compound	space group	method	conduction-band deformation potential [eV]
trigonal Ca₉Sn₃O₂	No. 164	strained cells' levels (r²SCAN, without spin-orbit coupling)	2.8
tetragonal ordered Ga₀.₅Al₀.₅Sb	No. 122	strained cells' levels (r²SCAN, without spin-orbit coupling)	3.1